{"compound": "amorphous In-Zn oxide (In:Zn = 2:1)", "system": "In atom (bonded to 6 O at 2.14 to 2.33 Å), defect-free, quenched sample 1", "method": "DFT (r2SCAN)", "remark": "such values missed their lab check, which had only other elements; a learned potential made the glass", "quadrupole coupling C_Q of ¹¹⁵In [MHz]": -113, "field-gradient asymmetry η": 0.56}
{"compound": "Ga2O3 (amorphous)", "system": "O atom (bonded to 3 Ga at 1.86 to 1.93 Å), non-defective cell, melt-quench realization 4", "method": "r2SCAN with semicore states", "remark": "such values missed their lab check; a learned potential made the glass", "quadrupole coupling C_Q of ¹⁷O [MHz]": 5.81}
{"compound": "OH⁻ formation from HfCl(OH)2 by gas-phase DEA with loss of neutral HfCl(OH)", "method": "CCSD(T)//ωB97X-D3(BJ)", "remark": "not checked against measurements; the spin-orbit correction may lower a closed shell slightly too much", "thermochemical threshold energy at 0 K [eV]": 3.68}
{"compound": "hydroxylated monoclinic ZrO2(-111) facet bearing 4.5 bridging OH groups per square nanometer", "system": "reaction O-H* + Ru(tmm)(CO)3 → O-Ru(CO)3(tmm·H)* (Ru(tmm)(CO)3 = tricarbonyl(trimethylenemethane)ruthenium) at a full inhibitor layer of 3-hexyne (bound by hexyne + H* → C6H11*; 3.0 per nm²), less one molecule per cell,, in-plane cell area 1.33 nm², pressure of the gas 10 Pa", "method": "transition-state theory on optB88-vdW//r2SCAN+rVV10", "remark": "not checked against measurements; the product can fall back, so it assumes a further step that takes 1 s; the reference layer relaxed to a lower form; with estimated vibrations", "log10 of the net rate per site in s⁻¹, ignoring competing reactions (150 °C)": -8.7, "log10 of the net rate per site in s⁻¹, ignoring competing reactions (250 °C)": -9.3, "log10 of the net rate per site in s⁻¹, ignoring competing reactions (350 °C)": -9.9}
{"compound": "a shorted capacitor of wurtzite Al0.67Sc0.33N (0001) between Rh-ended RhAl(001) electrodes", "system": "8 cation planes thick, ordered alloy with zigzag chains of the rarer cation, CsCl-type RhAl strained to fit the film, abrupt single-domain model", "method": "RPBE on r2SCAN+rVV10 geometries", "remark": "the same calculation in HSE06 missed its lab check; the electrode is strained by up to 5.3%", "electron barrier (interface that the polarization points away from) [eV]": 1.65, "electron barrier (interface that the polarization points toward) [eV]": 0.79, "hole barrier (interface that the polarization points away from) [eV]": 1.06, "hole barrier (interface that the polarization points toward) [eV]": 1.92}
{"compound": "InGaZnO4 in a low-density amorphous state at 5.53 g/cm³", "system": "O atom (bonded to 2 In and 1 Ga; 2.87 Å from the defect) at an O vacancy holding one H (charge -1; as H on metal; the missing O was bonded to 1 In and 2 Ga; nearest metals Ga at 1.6 Å, In at 2.1 Å, Ga at 2.5 Å, Zn at 3.4 Å and In at 3.5 Å)", "method": "DFT (r2SCAN)", "remark": "not checked against measurements; a learned potential made the glass; metals trap two of the electrons, and in HSE06 such forms are almost never as stable as charge +1; includes a lasting rearrangement of the glass; without the cell's charged background, about 0.2 eV higher per unit of positive charge; with the core hole its sign may differ", "initial-state O 1s binding-energy shift (relative to its element's mean in the defect-free film) [eV]": 0.25, "initial-state O 1s binding-energy shift (relative to the same atom without the defect) [eV]": -0.14}
{"compound": "reaction Rh(cod)(Cp)* + H* → Rh(cod)* + CpH* on Rh(111)", "system": "cod: 1,5-cyclooctadiene", "method": "r2SCAN+rVV10//rev-vdW-DF2", "remark": "the same calculation in rev-vdW-DF2 missed its lab check; the path may rise further; only an estimate, as no saddle converged; the slab's lower magnetic state isn't used", "activation barrier from the separately adsorbed reactants [eV]": 1.06}
{"compound": "gas-phase dissociative ionization e⁻ + RhCp(NH3) → Rh(NH3)⁺ + Cp + 2 e⁻", "method": "r2SCAN-D4//ωB97X-D3(BJ)", "remark": "not checked against measurements", "thermochemical threshold energy at 0 K [eV]": 9.58}
{"compound": "gas-phase reaction HfI4 + SiH3NHSiH3 → Hf(N(SiH3)2)I3 + HI", "system": "second reactant: a molecular model of an imide bridge; surface modeled: silicon nitride", "method": "transition-state theory with Eckart tunneling on ωB97M-V//ωB97X-D3(BJ)", "remark": "not checked against measurements; another of the model's groups binds in the highest saddle, which may lie too low", "log10 of the rate constant in cm³ molecule⁻¹ s⁻¹ (100 °C, high-pressure limit)": -24.2, "log10 of the rate constant in cm³ molecule⁻¹ s⁻¹ (200 °C, high-pressure limit)": -22.3, "log10 of the rate constant in cm³ molecule⁻¹ s⁻¹ (300 °C, high-pressure limit)": -21.0, "log10 of the rate constant in cm³ molecule⁻¹ s⁻¹ (400 °C, high-pressure limit)": -20.1}
{"compound": "1 ML H(fcc)/Ru(0001)", "system": "reaction Ru(EtCp)2 → Ru(EtCp)* + EtCp* (Ru(EtCp)2 = bis(ethylcyclopentadienyl)ruthenium), in-plane cell area 1.01 nm², pressure of the gas 10 Pa", "method": "transition-state theory on optB88-vdW//r2SCAN+rVV10", "remark": "r2SCAN+rVV10 missed its lab check on sticking probabilities; another reaction may be faster; crowded by its periodic images; the product can fall back, so it assumes a further step that takes 1 s; the saddle may be that of another motion; with estimated vibrations", "log10 of the net rate per site in s⁻¹, ignoring competing reactions (150 °C)": -11.9, "log10 of the net rate per site in s⁻¹, ignoring competing reactions (250 °C)": -12.2, "log10 of the net rate per site in s⁻¹, ignoring competing reactions (350 °C)": -12.5, "log10 of the net rate per site in s⁻¹, ignoring competing reactions (450 °C)": -12.7}
{"compound": "one germanium atom incorporated on the niobium sublattice of NbSi2 at 4.1 Å below the silicon-terminated (10-12) face", "method": "rev-vdW-DF2", "height of Ge above the clean surface's top atoms [Å]": -3.84, "displacement of Ge from the lattice site [Å]": 0.65, "distance from Ge to the nearest Si [Å]": 2.53, "distance from Ge to the nearest Nb [Å]": 2.76, "Bader charge of Ge [e]": -0.15, "largest displacement of a host atom [Å]": 0.39}
{"compound": "Mo(110) (clean surface)", "system": "Cl atom (bonded to Si) of intact adsorbed Si(nPr)Cl3, surface coverage 0.89 nm⁻²", "method": "r2SCAN ΔSCF on r2SCAN+rVV10 geometries", "remark": "its lab check passed, but had no case like this; at best metastable, as a reacted form is lower; the hole is probably overscreened in this small cell; a charge-transfer final state, so the main line may lie higher", "core-level Cl 2p3/2 binding energy (from the Fermi level, calibrated to one measured line) [eV]": 200.86}
{"compound": "substrate-free Hf0.5Zr0.5O2 film with a thickness of 8 cation layers, cut parallel to the (011) plane of the polar Pca21 crystal", "system": "1×2 slab, polar along c, layer-by-layer Hf/Zr ordering, each 75 Å² cell carrying 1 added OH⁻ on its positive face and as many H⁺ on its negative face", "method": "r2SCAN+rVV10", "remark": "not checked against measurements", "energy of the crystal that it was cut from relative to the bulk monoclinic (P21/c) phase [meV per cation]": 38.7}
{"compound": "aqueous reaction in which the HO2⁻ anion oxidizes the silicon–germanium bond of the SiGe model cluster SiH(SiH3)2-GeH3", "system": "1 M etchant, +3 explicit H2O, multi-step oxidation", "method": "r2SCAN-D4/SMD//B3LYP-D4", "remark": "this method missed its lab check; the change with temperature is unreliable; ωB97M-V's barriers for Ge and SiGe are far above those from measured etch rates", "log10 of the Eyring rate per bond in s⁻¹ (80 °C, 1 mol/L of etchant)": 6.2}
{"compound": "diamond cubic Si", "space_group": "Fd-3m", "system": "Ge on Si's site next to a vacancy of Si, net spin 1 μB at charge +1 and 0 μB at charge 0", "method": "DFT (r2SCAN)", "remark": "the spin is unsure; a lower electronic state was found; other motions may carry the capture; from an extrapolated curve; such barriers missed their lab check, and real ones can be far lower", "Marcus capture barrier (electron capture at charge +1) [eV]": 0.19}
{"compound": "gaseous SiF(NMe2)3", "system": "name: tris(dimethylamino)fluorosilane", "method": "ωB97M-V//ωB97X-D3(BJ)", "remark": "not checked against measurements", "vertical ionization energy [eV]": 8.39, "adiabatic ionization energy [eV]": 7.61}
{"compound": "In2O3 (amorphous)", "system": "In atom (bonded to 5 O; 3.15 Å from the defect) at an O vacancy holding one H (charge +1; as H on metal; the missing O was bonded to 3 In; nearest metals In at 2.1 Å, In at 2.3 Å, In at 3.1 Å, In at 3.7 Å and In at 3.9 Å)", "method": "HSE06 on r2SCAN geometries", "remark": "such values missed their lab check, which had only other elements; a learned potential made the glass; includes a lasting rearrangement of the glass", "quadrupole coupling C_Q of ¹¹⁵In [MHz]": 347}
{"compound": "a-SiC:H with 42 at.% H (modeled as Si40C44H60)", "system": "reaction Si-Si + H2 → Si-H + H-Si of one molecule with one Si-Si bond, at one 2.28 Å bond picked as typical, with the attacked Si bonded to 2 C and 2 Si, and the leaving Si to 3 C and 1 Si at angles of 103°, 112° and 117° to the bond, in the product", "method": "r2SCAN+rVV10", "remark": "the glass is a bond-switching model", "distance from the attacked Si to the leaving Si [Å]": 3.22, "distance from the attacked Si to the molecule's attacking H [Å]": 1.49, "distance from the molecule's attacking H to the transferred H [Å]": 3.41, "distance from the leaving Si to the transferred H [Å]": 1.47}
{"compound": "O interstitial near the amorphous Al2O3/amorphous InGaZnO4 interface", "system": "depth of 1.5 Å in amorphous InGaZnO4 from interface 1, 1 O neighbor(s) in charge state +2, 1 Al and 1 Ga neighbor(s) in charge state -2", "method": "DFT (r2SCAN)", "remark": "one site in one model; the glass itself may hold the carrier; includes a wider rearrangement of the stack; the defect moves or rebonds away from this site; not converged with the cell's size; its depth differs with its charge; the same calculation in HSE06 missed its lab check", "transition level above valence band of amorphous InGaZnO4 (+1/-2) [eV]": 0.39}
{"compound": "amorphous 1:4:1 indium-gallium-zinc oxide", "system": "O atom (bonded to 3 Ga; 2.77 Å from the defect) at an O vacancy holding one H (charge +1; as H on metal; the missing O was bonded to 1 In and 2 Ga; nearest metals Ga at 1.9 Å, In at 2.5 Å, Ga at 2.9 Å, Ga at 2.9 Å and Ga at 3.3 Å)", "method": "DFT (r2SCAN)", "remark": "not checked against measurements; a learned potential made the glass; without the cell's charged background, about 0.2 eV higher per unit of positive charge; with the core hole its sign may differ", "initial-state O 1s binding-energy shift (relative to its element's mean in the defect-free film) [eV]": 0.48, "initial-state O 1s binding-energy shift (relative to the same atom without the defect) [eV]": -0.05}
{"compound": "hydroxylated α-Al2O3(0001), with 15.3 bridging OH per nm²", "system": "C atom (in C2H7OSi; bonded to 3 H and Si; one of 2 alike) of the adsorbed product of the step O-SiMe2(NMe2)* + H2O → O-SiMe2(OH)* + HNMe2 (earlier: SiMe2(NMe2)2 binds at O-H and loses NMe2 as HNMe2), coverage 0.73 per nm²", "method": "r2SCAN ΔSCF on r2SCAN+rVV10 geometries", "remark": "its lab check passed, but had no case like this; the product may have lower forms", "core-level C 1s binding energy (from the vacuum level of the adsorbate-free surface, calibrated to one measured line) [eV]": 288.44}
{"compound": "gas-phase reaction In(SiMe3)3 → In(SiMe3)2 + SiMe3", "method": "CCSD(T)//PBE0-D3(BJ)", "remark": "not checked against measurements", "bond dissociation enthalpy at 298 K [kJ/mol]": 253.6}
{"compound": "gas-phase dissociation SH(OEt)⁻ → SH + OEt⁻", "method": "ωB97M-V//ωB97X-D3(BJ)", "remark": "not checked against measurements", "dissociation energy at 0 K [eV]": 1.21}
{"compound": "gas-phase DEA process e⁻ + Ta(SH) → Ta + SH⁻", "method": "ωB97M-V//ωB97X-D3(BJ)", "remark": "not checked against measurements; a ground state's spin is unsure; an atom's spin-orbit lowering may be too small", "thermochemical threshold energy at 0 K [eV]": 0.92}